Calculated properties

crystal, symmetry, theory, lattice parameter a [Å], b lattice parameter [Å], unit-cell parameter c [Å]
Fr2Se3 (francium selenide), Cc, r²SCAN, 8.134, 11.91, 8.500